DFT results

formula & system & functional & shortest nonbonded distance from adsorbate I to surface H [Å] & largest change in I-Si bond length on adsorption [Å] & largest change in Si-H bond length on adsorption [Å] \\
\hline
SiH2I2 adsorbed on Si(111), with one CH3 on each top Si atom & coverage 0.87 per nm², intact & r2SCAN+rVV10 & 3.32 & 0.003 & 0.001 \\
SiH$_2$I$_2$ on Ge(100)-(2×1) with each dimer atom capped by a single H & coverage 0.78 per nm², intact & r2SCAN+rVV10 & 3.22 & 0.005 & 0.001 \\